DFT results

1. monoclinic Ru2O5 [C2/c, no. 15], (100) face: r²SCAN work function 6.72 eV
2. tetragonal LiRh2Si2 [P4/mbm, no. 127], (201) face: GGA-PBEsol work function 4.59 eV
3. tetragonal Zr2N [P4_2/mnm, no. 136], (301) face: r²SCAN work function 3.09 eV
4. monoclinic HgIn4Te3 [P2/c, no. 13], (121) face: r2SCAN+rVV10 work function 4.31 eV
5. tetragonal YPd5Al2 [I4/mmm, no. 139], (116) face: r²SCAN work function 4.15 eV
6. ZrAgZn [P63/mmc], (11-24) surface: r²SCAN work function 3.97 eV
7. cubic Ta2NbRu [Fm-3m, no. 225], (331) face: r²SCAN work function 4.07 eV
8. tetragonal Zr4PdGa [P4/mcc, no. 124], (101) face: r²SCAN work function 3.60 eV